compound  system  method  remark  result
F⁻ attack on an In(OH)2(H2O)-NHIn(OH)2(H2O) cluster representing InN with In–N bond rupture in aqueous medium  1 M etchant, 3 more waters treated explicitly, bond from the metal to the incoming group forms first  r²SCAN-D4/SMD//B3LYP-D4  this method missed its lab check; the change with temperature is unreliable; the metal has fewer neighbors than in many solids, so may react far more easily than its film; the metal may hold too few waters; ωB97M-V's barriers on metals are below measured ones; forms with a further bridge, which can be much lower, were left out  log10 of the Eyring rate per bond in s⁻¹ (80 °C, 1 mol/L of etchant) 3.9
the aqueous cleavage of the Si-O bond of Si(OH)F2-OH by water (helped by H3PO4)  3 further explicit waters, etchant at 1 mol/L, associative path  LC-ωPBE-D3(BJ)/SMD//B3LYP-D4  this method missed its lab check; the change with temperature is unreliable  log10 of the Eyring rate per bond in s⁻¹ (80 °C, 1 mol/L of etchant) 5.1; log10 of the Eyring rate per bond in s⁻¹ (160 °C, 1 mol/L of etchant) 4.6